Relaxed structures from a DFT study of W on Hf's site near the interface of amorphous HfO2 on monolayer WSe2

They can include metastable forms and reference structures, such as a clean host or a free molecule. Learned potentials proposed many of the starting structures, and made any amorphous part.

A periodic cell (H8Hf49O104Se32W17, charge +1, net moment 1 μB), relaxed in r2SCAN+rVV10:
210
Lattice="13.1978 0 0 0 11.4296 0 0 0 20.1295" pbc="T T T"
Se 8.589 0.623 1.448
Se 6.905 3.48 1.44
Se 1.883 0.619 1.503
Se 5.223 0.641 1.452
Se 11.866 0.63 1.509
Se 0.288 3.48 1.526
Se 3.542 3.455 1.519
Se 10.248 3.472 1.492
Se 5.209 6.326 1.491
Se 11.88 6.313 1.531
Se 8.571 6.353 1.479
Se 0.293 9.174 1.523
Se 3.551 9.185 1.511
Se 6.931 9.204 1.486
Se 10.234 9.188 1.497
Se 1.932 6.324 1.555
W 5.243 2.543 3.118
W 8.566 2.528 3.112
W 6.9 5.381 3.113
W 5.243 8.253 3.129
W 8.567 8.256 3.149
W 3.557 11.092 3.119
W 6.912 11.126 3.106
W 10.215 11.099 3.148
W 1.919 2.506 3.195
W 11.848 2.518 3.194
W 0.293 5.365 3.217
W 3.59 5.367 3.178
W 10.211 5.373 3.16
W 1.943 8.237 3.2
W 11.851 8.223 3.187
W 0.284 11.082 3.195
Se 5.203 0.622 4.715
Se 1.95 0.592 4.849
Se 8.563 0.631 4.773
Se 3.598 3.454 4.827
Se 6.917 3.475 4.763
Se 10.173 3.473 4.828
Se 5.275 6.342 4.794
Se 8.536 6.333 4.794
Se 3.617 9.208 4.826
Se 6.895 9.231 4.787
Se 10.195 9.201 4.837
Se 11.832 0.61 4.857
Se 0.283 3.463 4.878
Se 1.955 6.328 4.863
Se 11.828 6.324 4.868
Se 0.291 9.178 4.868
O 6.728 0.602 6.884
H 3.14 6.088 6.967
H 8.38 7.42 7.155
O 5.428 3.186 7.274
H 0.415 0.307 7.517
O 3.737 6.218 7.724
O 1.017 2.137 7.763
O 0.181 10.833 7.774
O 11.066 2.468 7.875
H 7.536 5.48 7.853
O 8.316 7.958 7.959
W 6.048 1.524 8.132
O 4.065 0.999 8.279
O 2.823 9.419 8.276
O 6.772 5.795 8.351
Hf 4.98 4.574 8.542
O 13.149 5.087 8.518
Hf 12.773 3.209 8.629
O 1.17 7.61 8.702
O 11.964 8.633 8.892
O 7.917 1.628 9.015
O 10.63 6.427 9.009
Hf 2.439 1.943 9.075
O 3.164 3.896 9.178
Hf 3.156 7.582 9.172
Hf 0.726 9.63 9.165
Hf 9.991 8.297 9.281
O 5.1 8.743 9.263
Hf 10.084 2.051 9.444
Hf 4.044 10.588 9.385
O 5.978 0.001 9.463
Hf 12.655 6.735 9.502
Hf 6.774 7.602 9.489
O 8.883 3.834 9.611
O 2.126 0.047 9.842
O 5.83 3.183 9.775
O 9.935 11.249 9.759
O 8.127 9.233 9.942
O 5.029 6.265 10.001
Hf 7.889 11.266 10.098
O 0.887 2.914 10.26
O 11.365 3.639 10.335
O 11.841 1.314 10.361
Hf 9.933 5.21 10.676
O 2.398 6.272 10.742
O 8.704 6.965 10.665
O 2.348 9.105 10.696
Hf 7.449 3.102 10.913
O 13.107 10.51 10.986
O 3.25 2.17 11.147
Hf 2.43 4.238 11.124
O 0.088 7.864 11.158
O 10.518 8.94 11.192
O 8.554 1.349 11.39
O 11.61 6.1 11.353
Hf 11.219 11.077 11.419
O 4.251 10.806 11.462
O 6.452 7.881 11.594
O 7.08 10.501 11.815
Hf 12.664 2.645 11.852
Hf 1.772 11 11.891
Hf 5.229 6.144 12.027
O 6.671 4.729 12.063
Hf 8.473 8.689 12.112
O 9.082 4.117 12.173
Hf 1.822 7.743 12.179
O 6.343 2.008 12.387
O 0.9 4.342 12.374
O 3.963 4.606 12.38
Hf 4.436 1.345 12.499
O 3.931 7.861 12.488
O 0.802 1.267 12.686
Hf 11.76 7.652 12.678
Hf 5.339 9.433 12.67
O 11.278 1.246 12.79
O 9.401 10.607 12.927
Hf 7.693 0.539 13.247
O 1.431 9.508 13.203
O 2.99 0.212 13.421
O 11.872 3.716 13.392
O 9.778 7.88 13.414
O 0.465 7.187 13.65
O 11.895 9.536 13.651
O 5.646 11.36 13.707
Hf 7.835 4.228 13.81
O 7.182 8.899 13.76
O 8.517 2.24 13.992
O 3.659 2.517 14.019
O 7.961 6.206 14.1
O 5.234 6.269 14.129
Hf 0.116 5.102 14.194
O 11.511 6.191 14.16
Hf 10.533 2.462 14.262
Hf 1.874 1.523 14.527
Hf 4.176 4.381 14.533
O 2.609 5.71 14.483
O 4.812 9.031 14.662
Hf 10.209 10.114 14.846
O 0.783 3.192 14.873
O 6.176 3.843 14.925
O 9.58 4.293 15.092
Hf 9.773 6.47 15.128
Hf 0.325 9.387 15.074
Hf 6.671 7.527 15.158
O 7.807 11.243 15.178
O 10.253 0.71 15.334
Hf 3.493 7.349 15.293
O 1.226 11.238 15.485
Hf 5.666 10.719 15.63
O 2.075 8.645 15.819
O 10.143 8.369 15.892
O 11.946 10.341 16.018
O 11.533 2.652 16.092
O 0.014 5.22 16.204
O 5.185 7.133 16.432
O 2.327 2.08 16.521
O 8.001 6.798 16.451
O 6.12 1.145 16.62
O 4.204 4.036 16.553
O 6.702 9.297 16.623
O 12.885 8.044 16.825
O 4.044 11.085 16.839
O 8.147 2.896 16.882
Hf 0.264 3.239 16.937
Hf 8.349 0.804 16.957
Hf 6.208 3.395 16.99
O 10.303 5.834 17.046
O 2.937 6.574 17.058
Hf 11.435 0.593 17.168
O 9.659 10.62 17.162
Hf 10.114 3.754 17.251
Hf 1.975 0.144 17.447
O 0.114 1.206 17.619
Hf 10.827 8.9 17.767
Hf 12.38 6.119 17.935
Hf 1.691 8.021 17.856
O 9.996 1.71 18
O 6.451 5.13 17.991
Hf 3.228 3.115 18.141
O 11.92 4.098 18.192
Hf 4.745 6.462 18.239
O 1.43 3.763 18.419
Hf 8.16 6.432 18.355
O 1.404 9.959 18.359
O 7.334 0.046 18.53
Hf 5.122 0.519 18.454
O 5.268 2.606 18.602
O 8.881 8.363 18.571
Hf 7.102 9.423 18.589
O 11.76 10.533 18.693
O 3.153 1.132 18.823
O 9.03 4.594 18.907
O 0.817 6.632 18.896
O 11.281 7.424 18.935
O 6.467 7.477 18.915
O 3.626 8.097 18.874
H 12.694 10.405 18.948
O 3.614 4.988 19.141
H 4.131 8.93 19.102
O 5.264 10.079 19.128
H 2.691 5.3 19.245
H 8.519 3.991 19.465

A periodic cell (H8Hf49O104Se32W17), relaxed in r2SCAN+rVV10:
210
Lattice="13.1978 0 0 0 11.4296 0 0 0 20.1295" pbc="T T T"
Se 8.615 0.616 1.543
Se 6.934 3.458 1.524
Se 5.245 6.325 1.536
Se 8.604 6.349 1.523
Se 6.965 9.212 1.544
Se 1.958 0.61 1.602
Se 5.271 0.632 1.567
Se 11.901 0.617 1.585
Se 3.599 3.432 1.591
Se 0.335 3.46 1.581
Se 10.272 3.457 1.553
Se 1.968 6.33 1.588
Se 11.907 6.319 1.568
Se 0.334 9.188 1.581
Se 3.596 9.221 1.582
Se 10.266 9.2 1.561
W 5.29 2.53 3.229
W 8.6 2.523 3.201
W 0.322 5.365 3.248
W 3.613 5.358 3.219
W 6.941 5.378 3.165
W 10.245 5.371 3.205
W 8.602 8.248 3.204
W 11.889 8.223 3.239
W 5.28 8.258 3.179
W 6.951 11.112 3.208
W 10.244 11.098 3.238
W 1.966 2.505 3.274
W 11.885 2.516 3.254
W 1.982 8.241 3.251
W 0.329 11.082 3.272
W 3.63 11.1 3.251
Se 6.963 3.497 4.849
Se 5.288 6.336 4.801
Se 8.577 6.327 4.843
Se 1.986 0.598 4.941
Se 5.307 0.628 4.896
Se 8.587 0.631 4.89
Se 11.873 0.616 4.93
Se 0.315 3.477 4.931
Se 3.635 3.468 4.912
Se 10.219 3.483 4.891
Se 1.97 6.321 4.889
Se 11.865 6.32 4.91
Se 0.329 9.17 4.928
Se 3.657 9.182 4.901
Se 6.936 9.194 4.859
Se 10.233 9.185 4.9
H 5.775 6.934 6.987
H 2.794 5.878 7.096
H 8.487 7.141 7.271
H 0.397 0.434 7.522
O 5.548 3.339 7.49
O 3.504 6.221 7.66
O 0.135 10.943 7.698
O 0.997 2.155 7.774
O 6.115 6.49 7.777
O 10.991 2.51 7.879
O 8.414 7.812 7.965
O 2.849 9.469 8.185
O 4.147 1.118 8.414
O 7.767 1.564 8.472
W 5.973 1.899 8.527
O 13.1 5.097 8.492
O 1.023 7.753 8.535
Hf 12.716 3.215 8.608
Hf 4.953 4.955 8.649
O 6.103 11.089 8.769
O 11.931 8.721 8.913
O 10.687 6.442 9.037
Hf 2.415 1.963 9.13
O 3.287 3.841 9.138
Hf 2.951 7.635 9.135
Hf 0.637 9.738 9.107
Hf 4.161 10.536 9.249
Hf 10.016 8.301 9.296
O 5.017 8.577 9.331
Hf 6.85 7.569 9.443
Hf 10.019 2.086 9.486
O 8.775 3.776 9.599
Hf 12.729 6.746 9.569
O 2.139 0.032 9.768
O 9.808 11.337 9.761
O 8.115 9.263 9.864
O 6.426 5.525 10.024
Hf 7.715 11.285 9.957
O 0.874 2.998 10.221
O 4.04 6.105 10.18
O 11.824 1.359 10.293
O 11.303 3.658 10.345
O 5.877 1.58 10.468
Hf 9.884 5.206 10.619
O 1.625 6.302 10.594
O 2.229 9.082 10.608
O 8.753 7.043 10.687
Hf 7.217 3.257 10.927
O 13.091 10.616 10.924
Hf 2.393 4.427 11.004
O 8.412 1.515 11.138
O 3.198 2.215 11.157
O 13.1 8.049 11.217
O 10.482 9.002 11.204
O 4.295 10.753 11.314
O 11.554 6.086 11.394
Hf 11.189 11.115 11.366
O 6.386 7.881 11.546
O 7.085 10.531 11.727
Hf 12.703 2.672 11.827
Hf 1.795 11.05 11.806
Hf 5.218 6.121 11.867
O 8.867 4.236 12.085
Hf 1.702 7.785 12.135
Hf 8.459 8.757 12.067
Hf 4.573 1.36 12.322
O 0.924 4.292 12.385
O 6.376 4.558 12.351
O 3.767 4.745 12.387
O 3.805 7.846 12.421
O 0.832 1.283 12.643
Hf 5.27 9.389 12.599
O 11.327 1.243 12.738
Hf 11.686 7.648 12.685
O 6.471 2.175 12.785
O 9.41 10.652 12.896
O 1.404 9.567 13.145
Hf 7.708 0.548 13.2
O 3.071 0.247 13.271
O 11.871 3.725 13.36
O 9.717 7.959 13.46
O 5.653 11.316 13.596
O 0.451 7.186 13.653
O 7.143 8.9 13.701
O 11.896 9.533 13.652
Hf 7.806 4.053 13.834
O 8.711 2.173 13.912
O 3.769 2.519 13.941
O 5.198 6.32 14.014
O 7.959 6.094 14.087
Hf 0.123 5.085 14.172
O 11.487 6.178 14.17
Hf 10.648 2.405 14.285
Hf 1.973 1.555 14.431
Hf 4.248 4.386 14.455
O 2.615 5.633 14.573
O 4.767 9.02 14.602
O 0.773 3.147 14.842
Hf 10.231 10.032 14.818
Hf 6.659 7.455 15.042
Hf 0.363 9.416 15.007
O 6.212 3.951 15.065
O 9.622 4.215 15.12
Hf 9.742 6.405 15.126
O 7.786 11.282 15.127
O 10.354 0.623 15.293
Hf 3.485 7.313 15.251
O 1.275 11.253 15.388
Hf 5.661 10.707 15.537
O 2.047 8.604 15.789
O 10.187 8.297 15.902
O 11.983 10.255 16.047
O 11.561 2.59 16.133
O 13.189 5.173 16.189
O 7.97 6.824 16.413
O 5.197 7.07 16.367
O 2.345 2.063 16.471
O 4.212 4.003 16.542
O 6.109 1.107 16.606
O 6.677 9.311 16.576
O 4.047 11.044 16.779
O 8.142 2.839 16.877
Hf 0.283 3.198 16.903
O 12.879 7.968 16.887
Hf 8.342 0.752 16.953
Hf 6.211 3.384 17.035
Hf 11.448 0.54 17.142
O 10.204 5.799 17.086
O 2.949 6.584 17.062
O 9.658 10.563 17.112
Hf 10.109 3.703 17.259
Hf 1.984 0.118 17.373
O 0.135 1.155 17.584
Hf 1.675 7.988 17.843
Hf 10.859 8.852 17.755
Hf 12.39 6.087 17.948
O 9.993 1.645 17.982
O 6.471 5.112 18.021
Hf 3.238 3.09 18.1
O 11.916 4.067 18.184
Hf 4.75 6.448 18.2
Hf 8.199 6.406 18.296
O 1.413 9.938 18.307
Hf 5.11 0.474 18.394
O 1.439 3.724 18.4
O 7.344 0.018 18.526
Hf 7.096 9.386 18.522
O 5.257 2.553 18.628
O 8.885 8.344 18.567
O 11.753 10.505 18.705
O 3.148 1.087 18.772
O 9.019 4.544 18.924
O 0.827 6.585 18.913
O 11.258 7.365 18.949
O 6.471 7.461 18.881
O 3.626 8.056 18.911
H 12.694 10.389 18.934
O 3.643 4.957 19.139
H 4.127 8.887 19.139
O 5.279 10.068 19.141
H 2.722 5.273 19.245
H 8.473 3.959 19.467

A periodic cell (H8Hf49O104Se32W17, charge -2), relaxed in r2SCAN+rVV10:
210
Lattice="13.1978 0 0 0 11.4296 0 0 0 20.1295" pbc="T T T"
Se 8.594 0.572 1.537
Se 6.92 3.414 1.507
Se 10.256 3.417 1.54
Se 5.234 6.288 1.517
Se 8.589 6.318 1.514
Se 6.949 9.173 1.538
Se 1.943 0.564 1.587
Se 5.26 0.591 1.557
Se 11.882 0.577 1.578
Se 0.318 3.418 1.564
Se 3.587 3.389 1.569
Se 1.95 6.292 1.561
Se 11.887 6.282 1.554
Se 0.315 9.149 1.568
Se 3.583 9.182 1.568
Se 10.248 9.163 1.554
W 6.928 5.335 3.147
W 5.277 2.488 3.216
W 8.583 2.483 3.189
W 11.87 2.477 3.242
W 0.311 5.328 3.228
W 3.592 5.319 3.193
W 10.227 5.332 3.193
W 1.964 8.196 3.234
W 5.264 8.216 3.168
W 8.586 8.211 3.201
W 11.872 8.185 3.228
W 3.617 11.064 3.24
W 6.93 11.072 3.207
W 10.227 11.058 3.233
W 1.951 2.463 3.254
W 0.313 11.042 3.262
Se 6.95 3.454 4.837
Se 5.264 6.282 4.776
Se 8.558 6.283 4.833
Se 1.97 0.562 4.93
Se 5.29 0.594 4.895
Se 8.565 0.596 4.888
Se 11.859 0.578 4.923
Se 0.306 3.44 4.913
Se 3.617 3.432 4.89
Se 10.204 3.443 4.879
Se 1.959 6.279 4.877
Se 11.853 6.278 4.894
Se 0.316 9.128 4.917
Se 3.638 9.139 4.889
Se 10.219 9.145 4.896
Se 6.915 9.151 4.856
H 5.525 7.021 6.959
H 8.515 6.965 7.339
O 5.586 3.398 7.416
H 2.574 5.739 7.448
H 0.346 0.418 7.588
O 3.389 6.216 7.672
O 5.962 6.568 7.689
O 0.091 10.914 7.712
O 0.919 2.129 7.808
O 10.918 2.595 7.929
O 8.441 7.676 7.989
O 2.814 9.486 8.211
O 4.035 1.086 8.338
W 5.868 1.966 8.485
O 13.119 5.093 8.498
Hf 4.9 4.937 8.63
O 1.012 7.755 8.568
O 6.104 11.092 8.625
Hf 12.675 3.222 8.677
O 7.892 1.674 8.859
O 11.905 8.67 8.931
O 3.094 3.95 9.045
Hf 2.405 2.004 9.11
Hf 0.589 9.724 9.146
O 10.711 6.366 9.18
Hf 2.934 7.652 9.18
Hf 4.143 10.597 9.211
O 4.954 8.587 9.308
Hf 6.77 7.626 9.36
Hf 10.008 8.207 9.361
Hf 9.955 2.118 9.527
Hf 12.742 6.711 9.628
O 2.106 0.063 9.795
O 8.121 9.234 9.826
O 9.779 11.37 9.819
O 8.79 3.844 9.894
O 6.381 5.698 9.886
Hf 7.657 11.295 9.931
O 3.995 6.033 10.234
O 11.815 1.391 10.283
O 0.871 3.022 10.264
O 11.347 3.699 10.406
O 5.865 1.3 10.481
O 1.615 6.323 10.635
O 2.192 9.1 10.631
Hf 7.126 2.984 10.748
O 8.831 7.026 10.841
Hf 9.937 5.194 10.907
O 13.048 10.643 10.941
Hf 2.464 4.431 11.012
O 3.218 2.278 11.116
O 13.097 8.098 11.239
O 10.485 9.031 11.229
O 4.274 10.719 11.297
O 8.412 1.422 11.362
Hf 11.139 11.171 11.377
O 11.683 6.088 11.493
O 6.37 7.892 11.493
O 7.082 10.477 11.725
Hf 5.326 6.068 11.799
Hf 1.746 11.065 11.804
Hf 12.71 2.719 11.85
O 6.756 4.635 12.069
Hf 8.458 8.769 12.058
Hf 1.696 7.805 12.155
Hf 4.567 1.356 12.267
O 1.003 4.336 12.412
O 3.968 4.622 12.361
O 3.796 7.835 12.411
Hf 5.263 9.377 12.55
O 9.484 4.148 12.571
O 0.797 1.301 12.684
O 11.239 1.352 12.712
O 6.39 2.265 12.742
Hf 11.691 7.708 12.723
O 9.398 10.673 12.915
O 3.055 0.279 13.231
Hf 7.689 0.577 13.173
O 1.404 9.596 13.162
O 12.012 3.73 13.471
O 9.719 7.992 13.495
O 5.662 11.336 13.568
Hf 7.794 4.059 13.71
O 0.449 7.279 13.714
O 7.122 8.871 13.682
O 11.887 9.59 13.67
O 5.257 6.286 13.929
O 3.766 2.519 13.962
O 8.546 2.164 14.129
O 7.987 6.088 14.066
Hf 10.554 2.544 14.23
Hf 0.192 5.132 14.186
O 11.517 6.214 14.211
Hf 1.988 1.567 14.433
Hf 4.227 4.387 14.455
O 2.616 5.691 14.474
O 4.751 9.035 14.569
Hf 10.187 10.078 14.828
O 0.913 3.237 14.9
O 6.209 3.985 15.016
Hf 6.682 7.414 14.991
Hf 0.354 9.417 15.007
Hf 9.762 6.415 15.133
O 7.824 11.174 15.11
Hf 3.496 7.356 15.19
O 10.334 0.701 15.269
O 9.628 4.249 15.257
O 1.292 11.26 15.398
Hf 5.697 10.685 15.49
O 2.078 8.639 15.781
O 10.194 8.324 15.911
O 11.981 10.291 16.046
O 11.59 2.634 16.091
O 0.034 5.227 16.211
O 5.199 7.023 16.289
O 7.983 6.823 16.393
O 6.138 1.134 16.511
O 2.412 2.039 16.483
O 4.207 4.04 16.545
O 6.658 9.261 16.547
Hf 8.369 0.799 16.846
O 4.09 11.038 16.755
Hf 0.297 3.243 16.906
O 12.909 8.014 16.856
O 8.144 2.874 16.957
Hf 6.223 3.394 16.974
O 2.959 6.598 17.008
Hf 11.472 0.6 17.084
O 10.225 5.869 17.144
O 9.676 10.601 17.082
Hf 10.126 3.725 17.266
Hf 2.007 0.123 17.363
O 0.164 1.186 17.565
Hf 10.885 8.91 17.737
Hf 1.704 8.004 17.813
Hf 12.392 6.136 17.936
O 10.024 1.676 17.955
O 6.484 5.115 17.991
Hf 3.265 3.075 18.094
Hf 4.766 6.433 18.134
O 11.945 4.113 18.183
Hf 5.153 0.473 18.33
Hf 8.216 6.415 18.268
O 1.45 9.945 18.319
O 7.363 0.021 18.417
O 1.467 3.704 18.418
Hf 7.118 9.389 18.464
O 5.291 2.546 18.581
O 8.905 8.355 18.559
O 11.752 10.577 18.692
O 3.193 1.07 18.772
O 6.475 7.467 18.838
O 9.029 4.57 18.944
O 0.853 6.603 18.885
O 3.666 8.057 18.863
H 12.688 10.458 18.935
O 11.341 7.47 18.966
O 3.663 4.968 19.121
H 4.168 8.881 19.105
O 5.325 10.088 19.137
H 2.739 5.276 19.216
H 8.431 3.97 19.408

A periodic cell (H8Hf49O104Se32W17), relaxed in r2SCAN+rVV10:
210
Lattice="13.1978 0 0 0 11.4296 0 0 0 20.1295" pbc="T T T"
Se 8.615 0.626 1.546
Se 6.933 3.467 1.526
Se 5.243 6.333 1.544
Se 8.602 6.358 1.526
Se 6.964 9.223 1.548
Se 1.958 0.619 1.608
Se 5.271 0.644 1.571
Se 11.902 0.627 1.589
Se 3.6 3.443 1.599
Se 0.337 3.469 1.587
Se 10.272 3.466 1.555
Se 1.969 6.338 1.592
Se 11.908 6.329 1.569
Se 0.335 9.197 1.584
Se 3.595 9.229 1.588
Se 10.267 9.21 1.564
W 5.292 2.542 3.235
W 8.597 2.534 3.203
W 3.611 5.367 3.228
W 6.941 5.384 3.17
W 10.246 5.381 3.206
W 11.889 8.232 3.241
W 5.28 8.268 3.184
W 8.602 8.258 3.206
W 6.951 11.123 3.212
W 10.245 11.107 3.24
W 1.968 2.515 3.28
W 11.885 2.525 3.257
W 0.323 5.376 3.251
W 1.982 8.247 3.255
W 0.329 11.09 3.276
W 3.631 11.108 3.254
Se 5.29 6.347 4.81
Se 8.578 6.335 4.843
Se 1.987 0.606 4.944
Se 5.308 0.639 4.899
Se 8.588 0.642 4.892
Se 11.873 0.625 4.933
Se 0.316 3.488 4.934
Se 3.638 3.476 4.92
Se 6.963 3.504 4.86
Se 10.218 3.493 4.891
Se 1.97 6.331 4.899
Se 11.865 6.329 4.912
Se 0.329 9.177 4.931
Se 3.657 9.19 4.906
Se 6.937 9.204 4.863
Se 10.233 9.194 4.902
H 5.797 6.774 7
H 2.782 5.756 7.185
H 8.504 7.091 7.283
H 0.392 0.388 7.521
O 5.61 3.304 7.453
O 3.518 6.146 7.68
O 0.145 10.893 7.701
O 0.988 2.102 7.757
O 11.015 2.5 7.836
O 6.128 6.392 7.826
O 8.425 7.767 7.972
O 2.83 9.41 8.2
O 4.159 1.016 8.438
O 7.832 1.435 8.393
W 5.997 1.663 8.45
O 13.119 5.076 8.473
O 1.046 7.705 8.533
Hf 12.733 3.197 8.589
Hf 5.014 4.784 8.676
O 6.101 11.035 8.704
O 11.951 8.673 8.908
O 10.697 6.414 9.015
Hf 2.405 1.934 9.107
O 3.175 3.827 9.073
Hf 2.973 7.527 9.137
Hf 0.664 9.685 9.1
Hf 10.025 8.28 9.296
Hf 4.121 10.452 9.28
Hf 10.025 2.052 9.419
Hf 6.851 7.532 9.447
O 4.991 8.514 9.362
O 8.794 3.741 9.593
Hf 12.746 6.719 9.558
O 9.851 11.285 9.701
O 5.743 3.134 9.781
O 2.132 11.423 9.789
O 8.131 9.228 9.859
Hf 7.775 11.257 9.898
O 6.484 5.621 10.124
O 0.872 2.95 10.211
O 4.031 5.99 10.232
O 11.815 1.345 10.276
O 11.319 3.645 10.315
Hf 9.921 5.205 10.582
O 1.632 6.28 10.586
O 2.259 9.064 10.624
O 8.818 7.049 10.713
O 13.063 10.59 10.921
Hf 7.343 3.253 11.017
Hf 2.429 4.405 10.973
O 8.464 1.466 11.094
O 3.2 2.178 11.123
O 13.127 8.039 11.2
O 10.501 9.01 11.205
O 4.335 10.77 11.325
Hf 11.166 11.118 11.342
O 11.576 6.079 11.385
O 6.409 7.88 11.576
O 7.076 10.528 11.683
Hf 12.687 2.668 11.811
Hf 1.705 11.002 11.817
Hf 5.261 6.078 11.87
O 8.888 4.328 12.101
Hf 1.727 7.755 12.138
Hf 8.46 8.755 12.061
O 6.329 1.913 12.332
Hf 4.417 1.298 12.391
O 0.916 4.269 12.358
O 3.795 4.689 12.396
O 3.831 7.815 12.435
O 6.384 4.466 12.46
O 0.783 1.259 12.646
Hf 5.286 9.372 12.605
O 11.277 1.255 12.723
Hf 11.705 7.662 12.659
O 9.386 10.671 12.88
Hf 7.665 0.518 13.155
O 1.378 9.513 13.161
O 2.975 0.176 13.316
O 11.827 3.717 13.343
O 9.751 8.045 13.49
O 0.453 7.122 13.616
O 5.615 11.298 13.623
O 7.161 8.95 13.705
O 11.918 9.531 13.669
O 8.579 2.25 13.797
Hf 7.858 4.228 13.906
O 3.726 2.471 13.977
O 5.244 6.307 14.045
Hf 0.08 5.059 14.128
O 7.995 6.227 14.081
O 11.464 6.195 14.147
Hf 10.557 2.412 14.242
Hf 4.28 4.364 14.425
Hf 1.909 1.533 14.457
O 2.667 5.605 14.579
O 4.803 8.996 14.623
O 0.73 3.135 14.826
Hf 10.241 10.038 14.789
O 6.244 3.873 15.047
O 9.621 4.262 15.123
Hf 9.769 6.487 15.146
Hf 6.651 7.532 15.077
Hf 0.348 9.395 15.059
O 7.727 11.341 15.121
O 10.263 0.655 15.274
Hf 3.504 7.289 15.258
O 1.241 11.242 15.429
Hf 5.64 10.728 15.56
O 2.077 8.6 15.778
O 10.178 8.344 15.932
O 11.948 10.301 16.037
O 11.525 2.603 16.091
O 13.175 5.188 16.15
O 7.963 6.833 16.428
O 5.205 7.088 16.398
O 2.312 2.076 16.471
O 4.232 3.992 16.527
O 6.083 1.131 16.633
O 6.686 9.334 16.587
O 12.91 8.008 16.816
O 4.024 11.068 16.801
Hf 8.32 0.777 16.946
O 8.143 2.861 16.86
Hf 0.262 3.22 16.889
Hf 6.206 3.388 17.05
Hf 11.419 0.581 17.125
O 10.223 5.835 17.084
O 2.959 6.576 17.073
O 9.629 10.604 17.132
Hf 10.11 3.727 17.249
Hf 1.96 0.143 17.4
O 0.103 1.188 17.588
Hf 1.696 8.005 17.832
Hf 10.819 8.909 17.788
Hf 12.389 6.123 17.898
O 9.982 1.684 17.982
O 6.466 5.127 18.031
Hf 3.227 3.114 18.086
O 11.917 4.097 18.157
Hf 4.749 6.463 18.222
Hf 8.18 6.424 18.314
O 1.401 9.95 18.31
Hf 5.093 0.499 18.419
O 1.431 3.766 18.367
O 7.325 0.044 18.536
Hf 7.089 9.418 18.546
O 5.245 2.577 18.645
O 8.881 8.368 18.585
O 11.734 10.556 18.704
O 3.128 1.123 18.784
O 9.023 4.569 18.914
O 0.816 6.613 18.879
O 11.292 7.414 18.928
O 6.471 7.483 18.897
O 3.623 8.078 18.912
H 12.67 10.438 18.949
O 3.637 4.964 19.142
H 4.124 8.91 19.14
O 5.267 10.081 19.144
H 2.717 5.282 19.244
H 8.5 3.979 19.475
